formula, space group, method, result
MgB2O4, P-1, r2SCAN+rVV10, net magnetization 0.0 μB/atom
KNbSe3, Cmc21, r2SCAN+rVV10, atomic volume 27 A^3/atom
LaAu3, P6_3/mmc, GGA-PBE, crystallographic density Dx 13.20 g cm⁻³; atomization energy per atom 4.03 eV/atom; density of states at the Fermi level 0.41 per eV per atom
SrTiAs2O6, R-3, r2SCAN meta-GGA, bulk modulus B 83 GPa
BaV2P2, I4/mmm, GGA-PBEsol, net magnetization 0.0 μB/atom
NaMn2O4, Pmmn, r2SCAN+U, formation energy -2.0 eV/atom
Ca2SiSe4, Fd-3m, r2SCAN+rVV10, atomic volume 26 A^3/atom
γ-Li3PS4, -, r2SCAN meta-GGA, crystallographic density Dx 1.90 g cm⁻³; energy above the convex hull of competing phases -27 meV/atom; atomization energy per atom 3.57 eV/atom